DFT results

reaction Rh(CO)(g) → Rh(g) + CO(g) by B2GP-PLYP-D3(BJ)//ωB97X-D3(BJ) (remark: not checked against measurements; a ground state's spin is unsure; an atom's spin-orbit lowering may be too small) → 0 K bond dissociation energy 2.34 eV
vacant O site near the boundary between non-crystalline Al$_2$O$_3$ and non-crystalline In$_3$GaZn$_2$O$_8$, z = 1.2 Å into a-Al$_2$O$_3$ (z = 0 at interface 1), bonding neighbors: 3 Al, E$_F$ = 0 at the a-In$_3$GaZn$_2$O$_8$ VBM, O$_2$ molecules as chemical potential reference by DFT-HSE06 (remark: one site in one model; not checked against measurements) → E$_f$ (q = +1) 3.70 eV, E$_f$ (q = 0) 6.57 eV
free-standing ($\bar{1}$11) slab of monoclinic (P21/c) HfO$_2$ with 5 cation layers, 4 H$_2$O adsorbed on each surface per 44 Å² cell by PBEsol on r²SCAN+rVV10 geometries (remark: the same calculation in r2SCAN+rVV10 missed its lab check) → surface formation energy (mean of both faces, relative to the crystal and free H2O at 0 K) -0.52 J/m², ΔE$_{ads}$ per H$_2$O vs. the bare slab (exothermic if negative) -1.154 eV
pseudomorphic Pb overlayer on single-layer WSe$_2$ by rev-vdW-DF2 (remark: the same calculation in r2SCAN+rVV10 missed its lab check on wetting; the program warned about an electronic state) → per-atom atomization energy of the first adsorbed monolayer, to free atoms and the bare substrate 2.68 eV
clean TiN(100) vs. a-SiO$_2$ with 4.1 OH/nm², initial uptake of (1-ethyl-1,4-cyclohexadiene)(ethylbenzene)ruthenium after the inhibitor trimethoxy(propyl)silane (100 Pa; a full layer wherever it stays), precursor pressure at the surface 10 Pa by transition-state theory on optB88-vdW//r²SCAN+rVV10 (no better than guessing on published processes) (remark: r2SCAN+rVV10 missed its lab check on sticking probabilities; first steps on ideal surfaces, not a film's selectivity; one patch of a glass that a learned potential made; the reference surface relaxed to a lower form; the slab has a lower form; this approach missed its lab check on selectivity; uptake on SiO2 is rough; uptake on TiN(100) may be too low) → base-10 logarithm of the TiN(100)-to-SiO$_2$ uptake rate ratio at 150 °C -23.4, base-10 logarithm of the TiN(100)-to-SiO$_2$ uptake rate ratio at 250 °C 21.2, base-10 logarithm of the TiN(100)-to-SiO$_2$ uptake rate ratio at 350 °C 17.9
gas-phase dissociation SnH2(NHMe2) → SnH(NHMe2) + H by r²SCAN-D4//ωB97X-D3(BJ) (remark: not checked against measurements) → 0 K bond dissociation energy 2.71 eV
gaseous MoCp(CO)(NO), name: carbonyl(cyclopentadienyl)(nitrosyl)molybdenum by B2GP-PLYP-D3(BJ)//ωB97X-D3(BJ) (remark: not checked against measurements; spin-contaminated) → vertical electron affinity EA_v 0.64 eV, EA (adiabatic) 1.04 eV, anion VDE 2.32 eV
substrate-free ZrO$_2$ film 6 cation layers thick, cut parallel to the (101) plane of the tetragonal P42/nmc crystal, hkl relative to a 3.6 Å × 3.6 Å × 5.2 Å cell, unpassivated by r²SCAN+rVV10 (remark: not checked against measurements) → tensile surface stress along the 7.19 Å in-plane lattice vector (compression negative) 5.35 N/m, diagonal component of the surface stress tensor perpendicular to the 7.19 Å lattice vector (tension taken as positive) 4.50 N/m, unsigned shear surface stress along the cell's 7.19 Å side 0.07 N/m
reaction cyclo[CH2CH2CHCHCH]* → CpH* + H* on N-terminated ε-TaN(10-11) by harmonic transition-state theory on RPBE//rev-vdW-DF2 (remark: the barrier may be too low, as DFT didn't follow the whole path) → log10(k$_1$/s⁻¹), forward step, T = 200 °C 5.3, log10(k$_1$/s⁻¹), forward step, T = 300 °C 6.8, log10(k$_1$/s⁻¹), forward step, T = 400 °C 7.8, log10 of the reverse rate constant in s⁻¹ at 300 °C, per site at unit coverages 1.1
vacancy-compensated antipolar Pbca-ZrO$_2$ (6.25 cation% Al, 3.12 cation% Ge, 1.56% of O sites vacant), fully relaxed Zr$_{29}$Al$_2$GeO$_{63}$ supercell, one special quasi-random structure by DFT-PBEsol (remark: not checked against measurements; the polar phase is strongly distorted) → energy above the polar orthorhombic phase (Pca2_1) 19.7 meV per formula unit
the reaction Cu(acac)2* → Cu(acac)* + acac* on Al-terminated θ-CuAl2(001) precovered with 3.8 CH3 per nm², 1.83 nm² cell, acac: acetylacetonate by harmonic transition-state theory on optB88-vdW//rev-vdW-DF2 (remark: the same calculation in rev-vdW-DF2 missed its lab check on clean surfaces' barriers; the surface itself rearranges; it may split as it lands; the barrier may be far too high, as the path may not begin at the reactant's lowest pose; the layer rearranges into a higher form than its reference, and a lower one may exist; the search may have missed a lower arrangement of the layer; an earlier saddle may be higher; may be too fast, as any rise to the separated fragments isn't counted) → log10(k$_1$/s⁻¹), forward step, T = 200 °C 8.5, log10(k$_1$/s⁻¹), forward step, T = 300 °C 9.3, log10(k$_1$/s⁻¹), forward step, T = 400 °C 9.9
Ir(111) slab with a p(2×2) array of O adatoms in threefold fcc positions (¼ monolayer), C atom (bonded to N and 2 C; C-N 1.36 Å, C-C 1.40 to 1.41 Å) of intact adsorbed benzotriazole, adsorption density 0.98 nm⁻² by r²SCAN ΔSCF on r²SCAN+rVV10 geometries (remark: not checked against measurements) → core-level C 1s binding-energy shift (relative to C bonded to N and 2 C in gaseous benzotriazole, 1.38, 1.40 and 1.41 Å from its heavy neighbours, after adding the adsorbate-free surface's work function) -0.16 eV, initial-state part of the C 1s shift (relative to C bonded to N and 2 C in gaseous benzotriazole, 1.38, 1.40 and 1.41 Å from its heavy neighbours, after adding the adsorbate-free surface's work function) 1.64 eV, final-state (screening) part of the C 1s shift (relative to C bonded to N and 2 C in gaseous benzotriazole, 1.38, 1.40 and 1.41 Å from its heavy neighbours, after adding the adsorbate-free surface's work function) -1.80 eV
MFM capacitor at V = 0 (film: Pca21 Hf$_{0.5}$Zr$_{0.5}$O$_2$ (111), both electrodes: Ti (0001)), t$_{FE}$ = 6 cation layers, ordered cations, hcp-Ti strained to the FE lattice, abrupt monodomain model, P vs. cubic fluorite by HSE06 band edges on the r²SCAN+rVV10 line-up (remark: this method missed its lab check; the electrode is strained by up to 7.9%; an electrode reconstructed) → electron Schottky barrier height with polarization pointing away from the interface 1.43 eV, electron injection barrier at the electrode to which the polarization points 1.56 eV, depth of the valence-band maximum below the electrode Fermi level (P away from the interface) 4.30 eV, hole barrier Φ$_h$ at the interface with positive bound polarization charge 4.16 eV
non-crystalline HfO$_2$ on top of a single WS$_2$ monolayer, O atom (bonded to 2 Hf at 1.97 to 1.98 Å with an angle of 133°; 2.2 Å into the amorphous HfO2 from the interface) in a stack by PBEsol ΔSCF on HSE06+D3(BJ) geometries (remark: atoms' shifts narrowly missed their lab check; one small model of the interface) → core-level shift (CLS) of O 1s from its mean binding energy at interior sites of the amorphous HfO$_2$ -0.84 eV, initial-state (IS) term of the O 1s core-level shift (CLS) with the mean line inside the amorphous HfO$_2$ taken as zero -0.69 eV, O 1s final-state shift vs. the mean BE inside the a-HfO$_2$ layer -0.15 eV
gaseous (COF)2, name: oxalyl fluoride by B2GP-PLYP-D3(BJ)//ωB97X-D3(BJ) (remark: not checked against measurements) → vertical electron affinity EA_v 0.75 eV, anion VDE 1.99 eV
gas-phase dissociation InH3(NMe3) → InH2(NMe3) + H by PBE0-D3(BJ)//ωB97X-D3(BJ) (remark: not checked against measurements) → 0 K bond dissociation energy 3.05 eV
amorphous SiO2 with 4.1 OH per nm², loss peak (mostly the antisymmetric C-H stretch of CH3 bonded to N) in the infrared difference spectrum (after less before, reacting groups only, field normal to the surface, 20 cm-1 line width) of the step O-H* + O-Hf(C5H5)(NMe2)2* → (O)2Hf(C5H5)(NMe2)* + HNMe2 (earlier: HfCp(NMe2)3 binds at O-H and loses NMe2 as HNMe2), 1.5 nm² cell by r²SCAN+rVV10 (remark: not checked against measurements; one small patch, and a learned potential made the glass; the product may have lower forms) → IR band strength lost per cell, taken as that of one line with the same peak amplitude 8.1 km/mol
amorphous TiO$_2$ surface with an OH density of 4.1 nm⁻², reaction [C4H9S]* + Ru(tmm)(CO)3 → [C4H9S]Ru(tmm)(CO)2* + CO (Ru(tmm)(CO)3 = tricarbonyl(trimethylenemethane)ruthenium) at a full inhibitor layer of butanethiol (bound by BuSH + OH* → C4H9S* + H2O; 2.7 per nm²), less one molecule per cell,, A = 1.46 nm² per cell by optB88-vdW//r²SCAN+rVV10 (remark: not checked against measurements; one patch of a glass that a learned potential made) → reaction energy to the adsorbed products, relative to the separated reactants -0.13 eV, ΔE$_r$ for non-interacting reactants going to non-interacting products 0.11 eV
Cu native-oxide surrogate, Cu$_2$O(100) with 5.6 bridging OH per square nanometer, reaction O-H* + Ru(C6H6)(chd) → O-Ru(C6H6)(chd·H)* (Ru(C6H6)(chd) = (benzene)(1,3-cyclohexadiene)ruthenium), A = 1.43 nm² per cell by r²SCAN+rVV10 (remark: this method missed its lab check on barriers; a lower path may exist) → E$_a$ from the adsorbed state 1.33 eV, transition-state energy relative to the separated reactants 0.34 eV
single gas-phase pair of neutral Cl and Tl atoms, lowest-energy state found, classical scattering from the repulsive branch, as a function of c.m. collision energy by scalar-relativistic r²SCAN (remark: not checked against measurements) → diffusion cross section at 100 eV 4.51 Å², diffusion cross section at 300 eV 2.77 Å², diffusion cross section at 1000 eV 1.50 Å², diffusion cross section at 3000 eV 0.769 Å²
pristine CoSi$_2$(111) terminated by a complete Si–Co–Si triple layer, Ge atom (in Cl3Ge; bonded to 3 Cl, and to Co of the surface) of reacted GeCl4 (split into Cl3Ge (on Co and Si) and Cl (on Co and Si)), adsorption density 0.91 nm⁻² by PBEsol ΔSCF on r²SCAN+rVV10 geometries (remark: not checked against measurements; a 3p hole stands in for the 3d one; other products may be lower) → Ge 3d5/2 binding energy shift relative to Ge bonded to 4 Cl in gas-phase GeCl$_4$, with the work function of the adsorbate-free surface added -3.53 eV
coherent epitaxial Re film on Au(110) by r²SCAN+rVV10 (remark: this method missed its lab check on wetting; includes a change of the substrate itself; a form with a torn or sheared substrate is lower) → formation energy per atom of monolayer 1 relative to the unstrained bulk metal (negative = wetting) 3.19 eV, per-atom energy of added monolayer 2 with the unstrained bulk metal as zero -0.35 eV, areal energy cost of depositing the first monolayer from the bulk metal (negative if favorable) 4.30 J/m², per-atom atomization energy of the first adsorbed monolayer, to free atoms and the bare substrate 4.77 eV, energy per atom to bury the first monolayer beneath the top substrate layer -0.88 eV
SiH(GeH$_3$)$_2$-SiH$_3$/H2O etch reaction (SiGe cluster model, Si-Si bond breaking, aqueous), 3 additional explicit water molecules, pure water, direct pathway without an adduct by PBE0-D3(BJ)/SMD//B3LYP-D4 (remark: this method missed its lab check) → Gibbs free energy barrier at 25 °C (largest rise from the reactants or any preceding minimum) 144.0 kJ mol⁻¹, log10 of the per-bond transition state theory rate in s⁻¹ at 25 °C in pure H2O -12.4
interstitial Ca atom in organosilicate glass (SiCOH) with a single methyl group per Si, charge q = +1, E$_F$ − E$_{VBM}$ = E$_g$/2, mean of the per-cell minimum-energy sites by r²SCAN+rVV10 on r²SCAN geometries (remark: not checked against measurements; the glass is a bond-switching model) → incorporation energy with respect to bulk Ca -0.19 eV, insertion energy relative to an isolated Ca atom -2.43 eV
clean Si(111)-2×2 with adatoms, band of the rock of BH3 bonded to Si (2 modes per cell) at the reacting site after the step B2H6(g) → BH3* + BH3(g) (at an adatom and the nearest rest atom (bare Si and bare Si)), in-plane cell area of 1.5 nm² by DFT-PBEsol (remark: not checked against measurements; the product may have lower forms; rough, from few k-points) → integrated IR absorption intensity per cell, summed over both in-plane polarisations 370 km/mol
W in place of one Si atom 5.3 Å below the Si-terminated ZrSi2(021) surface, axes c < a < b, W relaxes off the site by rev-vdW-DF2 → signed vertical distance of W above the clean slab's top atoms -3.48 angstrom, W displacement from the ideal lattice site 1.81 angstrom, d$_{min}$(W–Si) 2.34 angstrom, Bader net atomic charge Q(W) -0.67 e, maximum host-atom displacement 0.36 angstrom
glassy InGaZnO$_4$, Ga atom (bonded to 5 O; 2.34 Å from the defect) at interstitial H (charge +1; as a hydroxyl; nearest metals Ga at 2.3 Å, In at 2.6 Å, Ga at 2.6 Å, Zn at 2.7 Å and Ga at 2.9 Å) by LAK on r²SCAN geometries (remark: such values missed their lab check; a learned potential made the glass) → quadrupole interaction constant C_Q of the ⁷¹Ga nucleus -11.9 MHz
amorphous WO3 with 4.1 OH per nm² (a model of tungsten's native oxide), reaction O-[C4H13NSi]* + MoO2Cl2 → O-MoOCl2(O[C4H13NSi])* at a full inhibitor layer of bis(dimethylamino)dimethylsilane (bound by SiMe2(NMe2)2 + 2 H* → SiC4H13N* + C2H7N; 2.0 per nm²), less one molecule per cell,, 1.46 nm² cell, gas at 10 Pa by transition-state theory on HSE06-D3(BJ)//r²SCAN+rVV10 (remark: not checked against measurements; one patch of a glass that a learned potential made; with estimated vibrations) → log10 of the rate constant from the adsorbed state in s⁻¹ at 400 °C -0.7
ScSi (space group Cmcm), stoichiometric compound by RPBE + transition-state theory with r²SCAN vibrations (remark: the same calculation in r2SCAN missed its lab check on diffusion in compounds; a lower path may exist) → local Arrhenius slope at 300 °C, as an activation energy, of the net-transport (not tracer) diffusivity of Sc in the a direction 4.03 eV, log10 of the mass-transport (non-tracer) diffusion coefficient of Sc along the a axis in cm²/s at 100 °C -54.7, log10 of the mass-transport (non-tracer) diffusion coefficient of Sc along the a axis in cm²/s at 300 °C -35.7, log10 of the mass-transport (non-tracer) diffusion coefficient of Sc along the a axis in cm²/s at 400 °C -30.4
gas-phase reaction AuCl(PEt3) → AuCl + PEt3 by r²SCAN-D4//PBE0-D3(BJ) (remark: this method missed its lab check) → bond strength as the dissociation enthalpy at T = 298 K 325.2 kJ mol⁻¹
[Pd(H$_2$O)$_4$]²⁺ + C$_6$H$_4$N$_3$⁻ = [Pd(C$_6$H$_4$N$_3$)(H$_2$O)$_3$]⁺ + H$_2$O (aqueous), ligand, in any protonation state: benzotriazole by PBE0-D3(BJ)/SMD//B3LYP-D4 with 12 explicit outer waters (remark: the same calculation in ωB97M-V/SMD missed its lab check; the method's mean absolute error on like measurements is 2.2 log units; a structure keeps a stray imaginary mode) → log10 K$_{assoc}$ at T = 25 °C 13.0
Rh (space group Fm$\bar{3}$m), substrate-free layer, 0.38 nm thick, parallel to the (100) plane, number of atomic layers N = 2 by DFT-r2SCAN (remark: magnetic here, unlike the bulk, perhaps spuriously; functionals differ widely on its moments) → maximum atomic magnetic moment 0.72 Bohr magnetons, net magnetic moment per 2-atom cell (sum of atomic moments) 1.44 Bohr magnetons